DFT results

Calculations on PtGeSe in Pca21 with HSE yield a highest principal lattice thermal conductivity at 300 K from the Peierls–Boltzmann equation with the HSE06 hybrid functional of 20.27 W/(m K) and a HSE06 gain in phonon thermal conductivity at 300 K on removing isotope scattering of 3.28 %.
With r²SCAN, we obtain for La4Zn2O in I4/mmm a λep⟨(ħω)²⟩ in r²SCAN, including any correction for spin–orbit coupling of 51 meV² and an ωln of 10.9 meV.